Calculated properties

Crystal & Symmetry & System & Method & Remark & Result \\
\hline
F-doped GaN (P63mc, 2.78% of N sites substituted, 1.2×10²¹ cm⁻³) & - & periodic array of neutral dopants, at the undoped r2SCAN lattice, fourth-lowest competing form, site symmetry 3m & r2SCAN & not checked against measurements & energy relative to the preferred form with site symmetry m 0.53 eV; interatomic distance from F averaged over its first nearest neighbors (1NN) 2.180 Å; minimum nearest-neighbour distance of F 2.004 Å; maximum F–ligand bond length 2.708 Å; displacement of the F atom from its ideal lattice site 0.88 Å \\
amorphous indium gallium oxide with an atomic In:Ga ratio of 1:5 & - & O atom (bonded to 3 Ga; 3.62 Å from the defect) at interstitial H (charge -1; as a hydroxyl; nearest metals Ga at 2.4 Å, Ga at 2.5 Å, In at 2.6 Å, Ga at 3.0 Å and Ga at 3.1 Å) & LAK on r2SCAN geometries & such values missed their lab check; a learned potential made the glass; metals trap two of the electrons, and in HSE06 such forms are almost never as stable as charge +1 & electric quadrupole coupling constant C_Q of the O-17 nucleus 4.42 MHz \\
amorphous InGaZnO_x (In/Ga/Zn molar ratio 1/3/2) & - & O atom (of a hydroxyl; neighbours Ga at 1.91 Å (which has 4 O), Ga at 1.94 Å (5 O); H at 0.997 Å; 1.0 Å from the defect) at interstitial H (charge +1; as a hydroxyl; nearest metals Ga at 2.4 Å, Ga at 2.5 Å, Ga at 2.5 Å, Zn at 2.6 Å and In at 3.1 Å) & HSE06 on r2SCAN geometries & such values missed their lab check; a learned potential made the glass; the sign means little, as η is near 1 & electric quadrupole coupling constant C_Q of the O-17 nucleus -4.79 MHz; quadrupolar asymmetry parameter η$_Q$ 0.90 \\
bare Co(0001) & - & O atom (in C4O4W; bonded to C; one of 3 alike) of the adsorbed product of the step W(CO)5* → W(CO)4* + CO* (earlier: W(CO)6 dissociates at its bond to CO), coverage 1.19 per nm² & r2SCAN ΔSCF on r2SCAN+rVV10 geometries & its lab check passed, but had no case like this; the product may have lower forms; a charge-transfer final state, so the main line may lie higher & O 1s binding energy (referenced to the Fermi level, calibrated to one measured line) 531.98 eV \\
amorphous indium gallium oxide with an atomic In:Ga ratio of 1:2 & - & O atom (bonded to 1 In and 3 Ga; 3.01 Å from the defect) at an O vacancy holding one H (charge -1; as H on metal; the missing O was bonded to 2 In and 1 Ga; nearest metals Ga at 1.6 Å, In at 2.4 Å, In at 2.5 Å, Ga at 3.2 Å and Ga at 3.4 Å) & r2SCAN & not checked against measurements; a learned potential made the glass; metals trap two of the electrons, and in HSE06 such forms are almost never as stable as charge +1; includes a lasting rearrangement of the glass; without the cell's charged background, about 0.2 eV higher per unit of positive charge; with the core hole its sign may differ & initial-state oxygen 1s core-electron binding energy minus its mean value in the film without defects 0.45 eV; change in the atom's initial-state O 1s binding energy on introducing the defect 0.19 eV \\
SnS$_2$ & #164 & (10$\bar{1}$0) cleavage, 1T polytype, cut between atomic planes 1.06 Å apart, with S outermost on both sides & r2SCAN+rVV10 & on a k-mesh that may miss the band edges & calculated E$_g$ (rigid opening δ = 1.05 Å) 1.20 eV; calculated E$_g$ (rigid opening δ = 1.4 Å) 1.10 eV; calculated E$_g$ (rigid opening δ = 1.9 Å) 1.06 eV; calculated E$_g$ (rigid opening δ = 2.6 Å) 1.07 eV; calculated E$_g$ (rigid opening δ = 3.6 Å) 1.11 eV \\
gaseous Cr(CO)4(N2) & - & name: tetracarbonyl(dinitrogen)chromium & binary-encounter-Bethe (BEB) theory on Hartree-Fock orbitals with an ωB97M-V threshold & not checked against measurements; its ionization threshold is unsure & total electron ionization cross section at 50 eV 13.8 Å²; total electron ionization cross section at 70 eV 15.8 Å²; total electron ionization cross section at 100 eV 16.4 Å²; total electron ionization cross section at 200 eV 14.4 Å²; total electron ionization cross section at 500 eV 9.20 Å²; total electron ionization cross section at 1000 eV 5.77 Å² \\
a CuInP2S6-type monolayer of CuSbP2Se6 & - & relaxed from a polar start, dipole pointing up & HSE06 on r2SCAN+rVV10 geometries & not checked against measurements; another form is lower than the polar one & calculated band-gap energy 1.98 eV \\
Cl_O defect in a-In-Ga-Zn-O with a cation ratio of In:Ga:Zn = 1:4:1 & - & mean over sites & HSE06 (relaxed in HSE06) & a learned potential made the glass; not checked against measurements; a lower hop is often missed; one hop doesn't show how mobile it is & minimum migration barrier for a single Cl hop in the +1 charge state 1.78 eV \\
GaN & #186 & knocked-on nitrogen atom, wurtzite structure, bonded to 4 Ga, 192-atom cell at 0 K, kicked about 3° off [10-10], 59° from pointing at a bonded neighbour, on a line that passes 0.5 Å from the Ga atom 3.7 Å ahead & r2SCAN molecular dynamics & not checked against measurements & threshold displacement energy for any permanent damage 19.7 eV; E$_d$ (Frenkel defect, not necessarily of the primary knock-on atom) 19.7 eV \\
RuCl2(CO)3 on the CH3CH(CH2)CH3-modified RuAl(100) slab (aluminum termination, initial CH3CH(CH2)CH3 surface density 1.9 per nm²) & - & lateral cell area: 1.07 nm² & r2SCAN+rVV10//rev-vdW-DF2 & the same calculation in rev-vdW-DF2 missed its lab check on clean surfaces; it may split as it lands; an adsorbed state may be short-lived & change in E$_{ads}$ with respect to the pristine surface (positive = less strongly bound) 0.02 eV \\
H/Si(110) at a coverage of one H on every top-layer Si atom & - & etch step F2(g) → F (on the site's neighbour Si) + F (on the site's own Si), with the surface's Si-Si parted (the first reaction of F2 near the Si-Si back bond of (*Si)(*SiH)SiF2; once the site has reacted with 1 HF), 1.25 nm² cell & HSE06-D3(BJ)//r2SCAN+rVV10 & not checked against measurements & ΔE (separated reactants → product) -7.34 eV \\